formula	symmetry	theory	remark	lowest q = 0 optical phonon frequency ν_opt (minus sign if imaginary) [1/cm]
Mg2FeGa3	Cmcm	PET-OMat-S (machine-learned potential)	-	63.80
Cd3HgSeTe3	Cm	PET-OMAD-S (machine-learned potential)	-	21.11
SrRuRhP2	I-4m2	PET-MAD-S 1.6 (machine-learned potential)	-	78.92
Al5AsSb4	Imm2	MACE-MPA-0 (machine-learned potential)	-	53.41
Ta5Pd	Cmmm	EAM (force field)	-	61.23
Ti2TaNi2Al5	P4/mbm	EAM (force field)	doubtful: it relaxed to a cell whose proportions differ from the given one's by over 8%	-25.81
WTiSiC3	P3m1	PET-OMat-S (machine-learned potential)	-	76.33
Hf4ZrS5Se5	Cm	MACE-MPA-0+D3(BJ) (machine-learned potential)	-	36.05
WVO4	Pmn2_1	DFT (PBEsol)	doubtful	104.0
Ba2InTe4	P21/m	DFT (PBEsol)	-	34.91
SnGe2Se2Te	Cmc2_1	PET-OMat-S (machine-learned potential)	-	38.04
Pt3Au2	R-3m	EAM (force field)	-	38.53